First-principles data

gaseous ScO(OH), name: hydroxooxoscandium / ωB97M-V//ωB97X-D3(BJ) / O 2p contribution to the hole orbital after ionisation without geometry relaxation 84 % / Sc 3d contribution to the hole orbital after ionisation without geometry relaxation 6 % / ionized-orbital character not attributable to occupied free-atom shells (vertical ionization) 6 % / rms radius of the hole orbital for vertical ionization 1.2 angstrom